DFT results

orthorhombic NiAlAsSe (space group Pca21) | r2SCAN+rVV10 | ρ_calc: 4.89 g/cc | energy relative to the most stable decomposition products: 314 meV/atom | atomization energy per atom: 3.94 eV per atom | DOS at the Fermi level: 0.21 per eV per atom
Ga2SiO5 (space group Pnma) | r2SCAN+rVV10 | ρ_calc: 4.61 g/cc | energy relative to the most stable decomposition products: 20 meV/atom | atomization energy per atom: 5.61 eV per atom
monoclinic Ni3SnO5 (space group C2) | r2SCAN+U+rVV10 | ρ_calc: 6.58 g/cc | energy relative to the most stable decomposition products: 88 meV/atom
monoclinic CuZn2O3 (space group Pm) | r2SCAN meta-GGA | ρ_calc: 5.92 g/cc | energy relative to the most stable decomposition products: 94 meV/atom | atomization energy per atom: 3.81 eV per atom
monoclinic Ba3Mo4N8 (space group Cm), without spin polarization | r2SCAN meta-GGA | ρ_calc: 4.80 g/cc | atomization energy per atom: 5.17 eV per atom | DOS at the Fermi level: 0.428 per eV per atom
hexagonal WIr3Si4 (space group P-6m2) | r2SCAN meta-GGA | ρ_calc: 12.86 g/cc | energy relative to the most stable decomposition products: 343 meV/atom | atomization energy per atom: 6.28 eV per atom | DOS at the Fermi level: 0.42 per eV per atom
Au2RuSe3 (space group P63/mmc) | r2SCAN+rVV10 | ρ_calc: 9.73 g/cc | energy relative to the most stable decomposition products: 341 meV/atom | atomization energy per atom: 3.70 eV per atom | DOS at the Fermi level: 0.68 per eV per atom
orthorhombic GaAsSe (space group Pnma) | r2SCAN meta-GGA | ρ_calc: 4.77 g/cc | energy relative to the most stable decomposition products: 17 meV/atom | atomization energy per atom: 3.23 eV per atom
Sr4SiSe2 (space group C2/m) | r2SCAN meta-GGA | ρ_calc: 3.90 g/cc | energy relative to the most stable decomposition products: 58 meV/atom | atomization energy per atom: 3.91 eV per atom | DOS at the Fermi level: 0.02 per eV per atom
tetragonal Nb3Mo2C (space group P4/nmm), without spin polarization | r2SCAN meta-GGA | ρ_calc: 8.82 g/cc | atomization energy per atom: 6.66 eV per atom | DOS at the Fermi level: 0.549 per eV per atom
orthorhombic NO2 (space group Pnma) | rev-vdW-DF2 | ρ_calc: 2.04 g/cc | energy relative to the most stable decomposition products: 93 meV/atom; vs experiment: NO2 (solid, Im-3): density 1.979 g/cm³ (78 K)
orthorhombic Ti5As2 (space group Pnma) | r2SCAN+rVV10 | ρ_calc: 5.73 g/cc | energy relative to the most stable decomposition products: 30 meV/atom | atomization energy per atom: 5.20 eV per atom | DOS at the Fermi level: 0.54 per eV per atom